Calculated properties

With r²SCAN, we obtain for Mg on Ga's site next to Mn on Ga's site in wurtzite GaN (P63mc) (charge -1, Cs symmetry, local vibrational mode: the highest of 4, mainly a stretch of N-Mg, in a phonon gap) a normalised kinetic energy distribution (KED) weight of the N atom contributing more to the mode out of 2 nearby of 0.35, a fraction of the mode's kinetic energy on one N atom 2.08 Å from the defect Mg atom of 0.25, a fraction of the mode's kinetic energy localized on the defect's Mg atom of 0.11 and a fractional contribution of a nearby nitrogen atom to the kinetic energy of the mode (lesser of 2 such contributions) of 0.07.